With ωB97X-D3(BJ), we obtain for the reactant complex of the gas-phase abstraction Ni(tmeda)Cl2 + OH → Ni(CH3N(CH2)CH2CH2N(CH3)CH3)Cl2 + H2O (doublet; tmeda: tetramethylethylenediamine) (remark: spin-contaminated) an interatomic distance R(C-H) for the bond cleaved during the reaction of 1.09 Å, a C-H Mayer bond order (bond broken by the reaction) of 0.95, an O–H distance (bond formed in the reaction) of 2.12 Å and a Mayer bond order of the O–H bond formed in the reaction of 0.00.
Calculations on the transition state of the gas-phase abstraction Al(CH3)2Cl + O → Al(CH2)(CH3)Cl + OH (triplet path) with ωB97X-D3(BJ) yield a r_C–H (breaking bond) of 1.29 Å, a MBO of the breaking C–H bond of 0.53, an incipient O–H bond distance of 1.22 Å and a Mayer's bond order for the nascent oxygen-hydrogen bond of 0.42.
With ωB97X-D3(BJ), we obtain for the product complex of the gas-phase abstraction Cu(dmap)2 + OH → Cu(CH3N(CH3)CHCH(CH3)O)(dmap) + H2O (singlet; dmap: 1-dimethylamino-2-propoxide) an interatomic distance R(C-H) for the bond cleaved during the reaction of 3.02 Å, a C-H Mayer bond order (bond broken by the reaction) of 0.00, an O–H distance (bond formed in the reaction) of 1.00 Å and a Mayer bond order of the O–H bond formed in the reaction of 0.94.
Calculations on the reactant complex of the gas-phase abstraction Ru(cymene)(tmm) + CH3 → Ru(cyclo[C(CH(CH3)2)CHCHC(CH2)CHCH])(tmm) + CH4 (doublet; cymene: p-cymene, tmm: trimethylenemethane) with ωB97X-D3(BJ) yield an interatomic distance R(C-H) for the bond cleaved during the reaction of 1.10 Å, a C-H Mayer bond order (bond broken by the reaction) of 0.96, a C–H distance (bond formed in the reaction) of 4.53 Å and a Mayer bond order of the C–H bond formed in the reaction of 0.00.
Calculations on the product complex of the gas-phase abstraction Cu(Me-amd) + O → Cu(CH3NC(CH2)NCH3) + OH (triplet; Me-amd: N,N'-dimethylacetamidinate) with ωB97X-D3(BJ) yield an interatomic distance R(C-H) for the bond cleaved during the reaction of 6.02 Å, a C-H Mayer bond order (bond broken by the reaction) of 0.00, an O–H distance (bond formed in the reaction) of 0.96 Å and a Mayer bond order of the O–H bond formed in the reaction of 0.96.
Calculations on the reactant complex of the gas-phase abstraction Ni(Me-amd)2 + OH → Ni(CH3NC(CH2)NCH3)(Me-amd) + H2O (doublet; Me-amd: N,N'-dimethylacetamidinate) with ωB97X-D3(BJ) yield an interatomic distance R(C-H) for the bond cleaved during the reaction of 1.10 Å, a C-H Mayer bond order (bond broken by the reaction) of 0.94, an O–H distance (bond formed in the reaction) of 3.90 Å and a Mayer bond order of the O–H bond formed in the reaction of 0.00.
With ωB97X-D3(BJ), we obtain for the gas-phase abstraction pathway from Pt(CH$_{3}$)$_{2}$(CO)$_{2}$ + CH$_{3}$ to Pt(CH$_{2}$)(CH$_{3}$)(CO)$_{2}$ + CH$_{4}$ a length of the reacting C–H bond in the first reactant of 1.10 Å, a Mayer bond order in reactant 1 of the C–H bond involved in the reaction of 0.95, a q(Pt) (Hirshfeld, reactant 1) of 0.27 e and a Hirshfeld charge of the reaction-site C atom in the first reactant of -0.26 e.
With ωB97X-D3(BJ), we obtain for the transition state of the gas-phase abstraction Cu(P(CH3)3)(acac) + NH2 → Cu(CH3C(O)CHC(CH2)O)(P(CH3)3) + NH3 (doublet path; acac: acetylacetonate) a r_C–H (breaking bond) of 1.28 Å, a MBO of the breaking C–H bond of 0.59, an incipient N–H bond distance of 1.31 Å and a Mayer's bond order for the nascent nitrogen-hydrogen bond of 0.48.
Calculations on the pre-reaction complex of the gas-phase abstraction Al(N(CH$_{3}$)$_{2}$)3 + Br → Al(CH$_{3}$NCH$_{2}$)(N(CH$_{3}$)$_{2}$)2 + HBr (spin multiplicity 2) with ωB97X-D3(BJ) yield an interatomic distance R(C-H) for the bond cleaved during the reaction of 1.10 Å, a C-H Mayer bond order (bond broken by the reaction) of 0.94, a Br–H distance (bond formed in the reaction) of 2.94 Å and a Mayer bond order of the Br–H bond formed in the reaction of 0.00.
Calculations on the reactant complex of the gas-phase abstraction Ta((CH3)3CN)(N(CH3)2)3 + OH → Ta(CH3C(CH2)(CH3)N)(N(CH3)2)3 + H2O (spin multiplicity 2) with ωB97X-D3(BJ) yield an interatomic distance R(C-H) for the bond cleaved during the reaction of 1.10 Å, a C-H Mayer bond order (bond broken by the reaction) of 0.96, an O–H distance (bond formed in the reaction) of 3.89 Å and a Mayer bond order of the O–H bond formed in the reaction of 0.00.
Calculations on the transition state of the gas-phase abstraction Al(CH3CH(CH3)O)(CH3)2 + H → Al(CH3C(CH3)O)(CH3)2 + H2 (doublet path) with ωB97X-D3(BJ) yield a r_C–H (breaking bond) of 1.18 Å, a MBO of the breaking C–H bond of 0.75, a H–H distance of the bond being formed of 1.34 Å and a MBO of the forming H–H bond of 0.14.
With ωB97X-V, we obtain for the gas-phase oxidative addition NiCl2 + CH4 → NiH(CH3)Cl2 (remark: a species has a lower, rearranged form) a C···H distance for the cleaved bond in the product of 2.13 Å, a residual C···H Mayer bond order in the product after cleavage of that bond of 0.08, a d(Ni–C) of the new bond in the product of 1.90 Å, a MBO of the newly formed Ni–C bond in the product of 0.91, a d(Ni–H) of the new bond in the product of 1.39 Å and a MBO of the newly formed Ni–H bond in the product of 0.82.
With ωB97X-D3(BJ), we obtain for the post-reactive complex in the gas-phase abstraction reaction of Al(C$_{2}$H$_{5}$)$_{3}$ with NH$_{2}$ to give Al(C$_{2}$H$_{4}$)(C$_{2}$H$_{5}$)$_{2}$ and NH$_{3}$ (spin multiplicity 2) an interatomic distance R(C-H) for the bond cleaved during the reaction of 2.49 Å, a C-H Mayer bond order (bond broken by the reaction) of 0.08, a N–H distance (bond formed in the reaction) of 1.02 Å and a Mayer bond order of the N–H bond formed in the reaction of 0.93.
Calculations on the reactant complex of the gas-phase abstraction Ga(C2H5)3 + Br → Ga(C2H4)(C2H5)2 + HBr (doublet) with ωB97X-D3(BJ) yield an interatomic distance R(C-H) for the bond cleaved during the reaction of 1.10 Å, a C-H Mayer bond order (bond broken by the reaction) of 0.96, a Br–H distance (bond formed in the reaction) of 3.20 Å and a Mayer bond order of the Br–H bond formed in the reaction of 0.00.
Calculations on the gas-phase abstraction Hf(N(CH3)2)3Cp + CH3 → Hf(CH3NCH2)(N(CH3)2)2Cp + CH4 with ωB97X-D3(BJ) yield a length of the reacting C–H bond in the first reactant of 1.11 Å, a Mayer bond order in reactant 1 of the C–H bond involved in the reaction of 0.95, a q(Hf) (Hirshfeld, reactant 1) of 0.63 e and a Hirshfeld charge of the reaction-site C atom in the first reactant of -0.07 e.
With ωB97X-D3(BJ), we obtain for the gas-phase abstraction Rh(EtCp)(cod) + H → Rh(cyclo[C(CHCH3)CHCHCHCH])(cod) + H2 (cod: 1,5-cyclooctadiene) a length of the reacting C–H bond in the first reactant of 1.10 Å, a Mayer bond order in reactant 1 of the C–H bond involved in the reaction of 0.93, a q(Rh) (Hirshfeld, reactant 1) of 0.35 e and a Hirshfeld charge of the reaction-site C atom in the first reactant of -0.07 e.
Calculations on the post-reactive complex in the gas-phase abstraction reaction of O atoms with Ga(C$_{2}$H$_{5}$)$_{3}$ to give Ga(C$_{2}$H$_{4}$)(C$_{2}$H$_{5}$)$_{2}$ and OH (in the S = 1 spin state) with ωB97X-D3(BJ) yield an interatomic distance R(C-H) for the bond cleaved during the reaction of 3.03 Å, a C-H Mayer bond order (bond broken by the reaction) of 0.00, an O–H distance (bond formed in the reaction) of 0.96 Å and a Mayer bond order of the O–H bond formed in the reaction of 0.95.
Calculations on the gas-phase abstraction Cu(iPr-amd) + O → Cu(CH3CH(CH2)NC(CH3)NCH(CH3)CH3) + OH (iPr-amd: N,N'-diisopropylacetamidinate) with ωB97X-D3(BJ) yield a length of the reacting C–H bond in the first reactant of 1.10 Å, a Mayer bond order in reactant 1 of the C–H bond involved in the reaction of 0.97, a q(Cu) (Hirshfeld, reactant 1) of 0.36 e and a Hirshfeld charge of the reaction-site C atom in the first reactant of -0.13 e.
Calculations on the gas-phase abstraction Cu(iPr-amd) + NH2 → Cu(CH3CH(CH2)NC(CH3)NCH(CH3)CH3) + NH3 (iPr-amd: N,N'-diisopropylacetamidinate) with ωB97X-D3(BJ) yield a length of the reacting C–H bond in the first reactant of 1.10 Å, a Mayer bond order in reactant 1 of the C–H bond involved in the reaction of 0.97, a q(Cu) (Hirshfeld, reactant 1) of 0.36 e and a Hirshfeld charge of the reaction-site C atom in the first reactant of -0.13 e.
With ωB97X-D3(BJ), we obtain for the transition state of the gas-phase abstraction Cu(acac)2 + Cl → Cu(CH3C(O)CHC(CH2)O)(acac) + HCl (triplet path; acac: acetylacetonate) a r_C–H (breaking bond) of 1.31 Å, a MBO of the breaking C–H bond of 0.50, an incipient Cl–H bond distance of 1.52 Å and a Mayer's bond order for the nascent chlorine-hydrogen bond of 0.53.
With ωB97X-D3(BJ), we obtain for the reactant complex of the gas-phase abstraction Co(tmeda)Cl2 + NH2 → Co(CH3N(CH2)CH2CH2N(CH3)CH3)Cl2 + NH3 (triplet; tmeda: tetramethylethylenediamine) (remark: spin-contaminated) an interatomic distance R(C-H) for the bond cleaved during the reaction of 1.10 Å, a C-H Mayer bond order (bond broken by the reaction) of 0.94, a N–H distance (bond formed in the reaction) of 2.53 Å and a Mayer bond order of the N–H bond formed in the reaction of 0.00.
With ωB97X-D3(BJ), we obtain for the transition state of the gas-phase abstraction SiCl(CH3)3 + NH2 → SiCl(CH2)(CH3)2 + NH3 (doublet path) a r_C–H (breaking bond) of 1.30 Å, a MBO of the breaking C–H bond of 0.55, an incipient N–H bond distance of 1.29 Å and a Mayer's bond order for the nascent nitrogen-hydrogen bond of 0.52.
With ωB97X-D3(BJ), we obtain for the gas-phase abstraction Ir(acac)3 + CH3 → Ir(CH3C(O)CHC(CH2)O)(acac)2 + CH4 (acac: acetylacetonate) a length of the reacting C–H bond in the first reactant of 1.10 Å, a Mayer bond order in reactant 1 of the C–H bond involved in the reaction of 0.96, a q(Ir) (Hirshfeld, reactant 1) of 0.36 e and a Hirshfeld charge of the reaction-site C atom in the first reactant of -0.11 e.